Simulation summary

With r²SCAN, we obtain for ordered In0.875Al0.125 [Fm-3m, #225] an energy above hull of 89 meV/atom.